First-principles data

crystal	symmetry	system	method	remark	result
LaYCu2O4	P-3m1	p-type transport	HSE06 with spin–orbit coupling	-	thermopower S with 1e+18 carriers/cm³ at 300 K 763 uV/K; thermopower S with 1e+19 carriers/cm³ at 300 K 565 uV/K; thermopower S with 1e+20 carriers/cm³ at 300 K 366 uV/K; thermopower S with 1e+21 carriers/cm³ at 300 K 172 uV/K
Sc5ZrCo6	Cmmm	-	r2SCAN with spin–orbit coupling	-	magnetocrystalline anisotropy K 0.032 MJ/m³; magneto-crystalline anisotropy energy E_MCA 0.0062 meV per magnetic atom
GeSb2Te4	R3m	Te_i center	HSE06	further charges may be stable	transition level ε(0/2−) measured from the VBM 0.09 eV; transition level ε(0/2−) measured down from the CBM 0.32 eV
ferroelectric orthorhombic HfO2	-	W_Hf center, in the growth that favours it most	r2SCAN with HSE06 band edges	further charges may be stable	E_form at the VBM (q = -4) 21.34 eV
SrIr2SiAs	I4mm	-	r2SCAN	-	Ir quadrupolar coupling magnitude 117 MHz; highest zero-field quadrupole resonance frequency of the Ir nuclei 58.7 MHz
Fe3Co4Ir	P4/mmm	Mössbauer signal from 193Ir nuclei	r2SCAN	-	Ir quadrupole splitting 0.31 mm/s; Vzz at the Ir nucleus 1.99 ×10²¹ V/m²; Ir quadrupolar asymmetry parameter ηQ 0.00
NiRu2Pt8	C2/m	-	r2SCAN with spin–orbit coupling	-	Ni orbital magnetic moment (spin quantization axis along [104]) 0.026 μ_B; Ru orbital magnetic moment (spin quantization axis along [104]) 0.036 μ_B; orbital magnetic moment of nickel with spins along the b axis 0.013 μ_B; orbital magnetic moment of ruthenium with spins along the b axis 0.036 μ_B
Ge2TeSe	R3m	Se on Te's site	HSE06	-	transition level ε(0/2−) measured from the VBM 0.29 eV; transition level ε(0/2−) measured down from the CBM 0.17 eV
BaPbO3	Imma	-	HSE06 with spin–orbit coupling	-	intrinsic Seebeck coefficient at 300 K -222 uV/K; intrinsic Seebeck coefficient at 600 K -112 uV/K; intrinsic Seebeck coefficient at 900 K -85 uV/K
NiTeO2	R-3m	-	r2SCAN	-	Curie–Weiss temperature -29 K
Cs4AuCl3	Cmmm	Mössbauer signal from 197Au nuclei	r2SCAN+rVV10	-	Au quadrupole splitting 0.06 mm/s; Vzz at the Au nucleus 0.52 ×10²¹ V/m²; Au quadrupolar asymmetry parameter ηQ 0.97
La3Cu3Bi4	I-43d	neutral V_Bi center, Bi-rich	r2SCAN+rVV10	ends as Cu on Bi's site beside a vacancy of Cu	formation enthalpy 2.40 eV
Bi2Sn2Se5	P-3m1	-	HSE06 with spin–orbit coupling	-	undoped thermopower at 300 K with ∇T along a -5 uV/K; undoped thermopower at 900 K with ∇T along a 44 uV/K
DyNbO4	I4_1/a	vanadium replacing niobium, in the growth that favours it most	r2SCAN with HSE06 band edges	further charges may be stable	E_form at the VBM (q = 0) 0.30 eV; E_form at the VBM (q = -1) 4.22 eV; E_form at the VBM (q = -2) 8.42 eV
Rb8Br4Cl3	C2/m	-	r2SCAN+rVV10	-	hole mass along the b-axis 3.4 mₑ; mh* (∥ a) 3.4 mₑ; hole effective mass mh* normal to the (001) plane 4.5 mₑ
Ba4Au2Bi5	P2/m	Mössbauer signal from 197Au nuclei	r2SCAN+rVV10	-	Au quadrupole splitting 4.46 mm/s; Vzz at the Au nucleus 39.6 ×10²¹ V/m²; Au quadrupolar asymmetry parameter ηQ 0.62
CuAuTeSe3	P2_1/m	-	r2SCAN with spin–orbit coupling	The undoped crystal's own electrons and holes change the coefficient by 10 μV/K or more up to 10¹⁹ per cm³ at 300 K, up to 10²⁰ at 600 K and up to 10²⁰ at 900 K, and the second set's often at heavier doping and lower temperature too. Those values, of which some even have their sign reversed, hang on the gap, and on giving electrons and holes the same relaxation time. r2SCAN usually makes a gap too narrow. HSE06 gives these bands a gap of 0.37 eV	intrinsic Seebeck coefficient at 300 K 1 uV/K
rhombohedral LaAlO3	R-3c	Ca on La's site next to Mg on Al's site	HSE06	the host may rearrange around Ca_La–Mg_Al(+2); a level of Ca_La–Mg_Al may be missing	binding energy of the complex (positive means attraction) for Fermi level at the valence band maximum 0.67 eV
wurtzite-stannite Cu2CdSiSe4	-	Cd_Cu center, in the growth that favours it most	r2SCAN with HSE06 band edges	further charges may be stable	E_form at the VBM (q = -1) 3.75 eV
amorphous Sn0.08Ge0.24Te0.68	-	-	r2SCAN with HSE06's shift	a learned potential made the glass; this method failed a lab check: Tauc gap, between like materials	calculated band gap energy by the Tauc method 0.435 eV
AlxGa1−xN (x = 0.375)/InxAl1−xN (x = 0.1875) heterojunction (substrate: In0.1875Al0.8125N(0001))	-	-	HSE06 with spin–orbit coupling	the electron barrier from the first layer into the second missed its lab check	calculated band gap of In0.1875Al0.8125N 3.905 eV
Cu2CdSnSe3S	Cm	-	r2SCAN	-	root-mean-square displacement of tin atoms along a at 298 K 0.103 Å; root mean square displacement (RMSD) of Sn along the crystallographic b axis at 298 K 0.102 Å; 298 K rms displacement ⟨u_c²⟩^(1/2) of tin atoms 0.099 Å; root-mean-square displacement of selenium atoms along a at 298 K 0.111 Å; root mean square displacement (RMSD) of Se along the crystallographic b axis at 298 K 0.107 Å; 298 K rms displacement ⟨u_c²⟩^(1/2) of selenium atoms 0.109 Å
Co2MnTe6	C2/m	-	r2SCAN with spin–orbit coupling	-	Co orbital magnetic moment (spin quantization axis along [4 0 −1]) 0.008 μ_B; Mn orbital magnetic moment (spin quantization axis along [4 0 −1]) 0.063 μ_B
Rb2AmO3	C2/m	-	HSE06	-	calculated band gap Eg 2.17 eV
La4SiBi2	I-42d	-	r2SCAN	-	Curie–Weiss temperature 182 K
Ag2Ta4O11	R-3c	p-type transport	r2SCAN with spin–orbit coupling	The holes are so heavy that they may hop rather than move in bands, which the calculation assumes	maximum PF/τ at 300 K 10 ×10¹⁰ W/(m K² s); maximum PF/τ at 600 K 12 ×10¹⁰ W/(m K² s)
barium yttrium oxide (Ba₂Y₂O₅)	C2/m	manganese substituting for yttrium, in the growth that favours it most	r2SCAN with HSE06 band edges	further charges may be stable	formation energy ΔEf with the Fermi level at the center of the bandgap 1.89 eV
CrIrAl5	P4/mmm	-	r2SCAN with spin–orbit coupling	-	mL(Cr) with spins along the c direction 0.015 μ_B; mL(Ir) with spins along the c direction 0.015 μ_B; m_orb(Cr) for M ∥ a 0.010 μ_B; m_orb(Ir) for M ∥ a 0.005 μ_B
wurtzite ZnO	P63mc	Pm on Zn's site	HSE06	further charges may be stable; 4f levels left out	transition level ε(1+/0) measured from the VBM 2.49 eV
NbN on AlGaSb2(001)	-	-	r2SCAN	-	γ_int 0.99 J/m²
Mg2ScWO6	P1	-	r2SCAN+U	-	root-mean-square displacement of tungsten atoms along a at 298 K 0.054 Å; root mean square displacement (RMSD) of W along the crystallographic b axis at 298 K 0.054 Å; 298 K rms displacement ⟨u_c²⟩^(1/2) of tungsten atoms 0.054 Å; root-mean-square displacement of oxygen atoms along a at 298 K 0.071 Å; root mean square displacement (RMSD) of O along the crystallographic b axis at 298 K 0.072 Å; 298 K rms displacement ⟨u_c²⟩^(1/2) of oxygen atoms 0.074 Å
Ba2Ir2GeSi	P4mm	-	r2SCAN+rVV10	-	ωp 2.22 eV; Fermi velocity vF (rms) 3.33 ×10⁵ m/s; ρ0 × λ 35.5 ×10⁻¹⁶ Ω m²; lowest plasma frequency ωp 1.39 eV; maximum plasma frequency 2.54 eV; resistivity–mean free path product along the best axis 28.5 ×10⁻¹⁶ Ω m²